First-principles data

GeBi2Te4 (#166), (10-10) biaxial strain, ε = -1% by r²SCAN+rVV10 → a-axis lattice constant 4.341 Å, c-axis length 41.64 Å, crystallographic density Dx 7.400 g/cm³, average nearest-neighbour interatomic distance 3.016 Å, minimum distance from Ge to its nearest neighbors 2.984 Å, longest Ge–neighbour distance in the first coordination sphere 2.996 Å; vs measured: unstrained GeBi2Te4 (trigonal, R-3m): a = 4.323 Å, density 7.512 g/cm³ (calculated from X-ray cell)